First-principles data

Crystal; Functional; Remark; Result
GaAs0.6875P0.3125/Hg0.1875Zn0.375Cd0.125Mg0.3125S on GaAs(110); HSE06 with spin–orbit coupling; -; "hole barrier from GaAs0.6875P0.3125 into Hg0.1875Zn0.375Cd0.125Mg0.3125S 1.37 eV; computed Eg(GaAs0.6875P0.3125) 1.50 eV; computed Eg(Hg0.1875Zn0.375Cd0.125Mg0.3125S) 2.59 eV"
β-Ga2O3–β-AlxIn1−xGaO3 (x = 0.75) heterointerface grown on β-Al0.75In0.5Ga0.75O3(−201); a dielectric-dependent hybrid with spin–orbit coupling; this method failed a lab check: barrier for holes; hole barrier from β-Ga2O3 into β-Al0.75In0.25GaO3 -0.0227 eV
InxAl1−xN (x = 0.0625)–GaN heterointerface grown on GaN(0001); HSE06 with spin–orbit coupling; this method failed a lab check: barrier for holes; hole barrier from In0.0625Al0.9375N into GaN -0.521 eV
KNbO3–SrTiO3 heterointerface grown on SrTiO3(001); a dielectric-dependent hybrid with spin–orbit coupling; -; "hole barrier from KNbO3 into SrTiO3 -0.245 eV; computed Eg(KNbO3) 2.98 eV; computed Eg(SrTiO3) 3.45 eV"
β-In0.25Ga1.75O3/β-Al1.25In0.25Ga0.5O3 on β-Ga2O3(010); a dielectric-dependent hybrid with spin–orbit coupling; this method failed a lab check: barrier for holes; hole barrier from β-In0.25Ga1.75O3 into β-Al1.25In0.25Ga0.5O3 0.101 eV
LaxY1−xScO3 (x = 0.5)–K0.5Ag0.5Ta0.5Nb0.5O3 heterointerface grown on K0.5Ag0.5TaO3(001); a dielectric-dependent hybrid with spin–orbit coupling; -; "hole barrier from La0.5Y0.5ScO3 into K0.5Ag0.5Ta0.5Nb0.5O3 -0.404 eV; computed Eg(La0.5Y0.5ScO3) 6.35 eV; computed Eg(K0.5Ag0.5Ta0.5Nb0.5O3) 3.11 eV"
β-Ga2O3/β-AlIn0.5Ga0.5O3 on β-AlIn0.5Ga0.5O3(−201); a dielectric-dependent hybrid with spin–orbit coupling; this method failed a lab check: barrier for holes; hole barrier from β-Ga2O3 into β-AlIn0.5Ga0.5O3 -0.136 eV
β-(AlxGa1−x)2O3 (x = 0.625)–β-AlGaO3 heterointerface grown on β-AlGaO3(010); a dielectric-dependent hybrid with spin–orbit coupling; this method failed a lab check: barrier for holes; hole barrier from β-Al1.25Ga0.75O3 into β-AlGaO3 -0.0637 eV